Simulation summary

aqueous species Cd(C2H2N3)(H2O)5⁺, octahedral, singlet, ligand bound by 1 ring N; ligand, in any protonation state: 1,2,4-triazole by ωB97M-V/SMD//B3LYP-D4 with no outer waters → q_IAO(Cd) 1.57 e, intrinsic atomic orbital charge on the 1,2,4-triazole ligand -0.77 e, average intrinsic atomic orbital (IAO) charge per coordinated water molecule 0.04 e, IAO charge on the most positive H 0.431 e